At the vdW-DF-cx level, beta-stannous sulfide (-0.8% [010] uniaxial strain) shows a calculated band gap of 0.20 eV. When unstrained SnS (Pnma) is measured, the band gap is 1.07 eV.
At the AM05 level, Ag2La2CaSrTe6 (Pm, #6) shows a calculated band gap of 0.79 eV.